First-principles data

Formula	System	Method	Computed energy band gap [eV]
cadmium germanium arsenide	slab model of the (110) surface, roughly 8 angstroms thick, using the ordered phase's crystallographic axes, outermost arsenic atoms replaced by bismuth	HSEsol	0.8